DFT results

## bare NiSi(010), in the setting Pnma, whose b is the shortest axis versus amorphous SiO2 with 4.1 OH per nm², initial uptake of tricarbonyl(trimethylenemethane)ruthenium after the inhibitor (dimethylamino)trimethylsilane (100 Pa; a full layer wherever it stays), precursor at 10 Pa
transition-state theory on rev-vdW-DF2//r2SCAN+rVV10 (no better than guessing on published processes) results
remark: this method missed its lab check on sticking probabilities; first steps on ideal surfaces, not a film's selectivity; one patch of a glass that a learned potential made; the limits are for a further step that takes 1 s or no time; the reference surface relaxed to a lower form; the slab has a lower form; this approach missed its lab check on selectivity; uptake on NiSi(010) may be too low; uptake on SiO2 is rough
lower limit of the base-10 logarithm of the rate of uptake on NiSi(010) relative to that on SiO2 at 150 °C: 35.8
lower limit of the base-10 logarithm of the rate of uptake on NiSi(010) relative to that on SiO2 at 250 °C: 26.4
upper end of the estimated range of log10 of the NiSi(010)-to-SiO2 uptake rate ratio at 150 °C: 41.1
upper end of the estimated range of log10 of the NiSi(010)-to-SiO2 uptake rate ratio at 250 °C: 35.2

## one Ta adatom on free-standing monolayer 1H-MoS2 with a 21.8° pentagon-heptagon tilt boundary containing Mo-Mo bonds
HSE06+rVV10 on r2SCAN+rVV10 geometries results
remark: the same calculation in r2SCAN+rVV10 missed its lab check
E_b at the lowest-energy site, relative to the free atom (positive = bound): 8.37 eV
energy at the top of the pass-through barrier, relative to the atom far from the sheet: -7.13 eV
most favourable site energy, adatom on the perfect sheet taken as zero: -5.44 eV
transition-state energy for passing through the sheet, relative to an adatom on the pristine sheet: -4.20 eV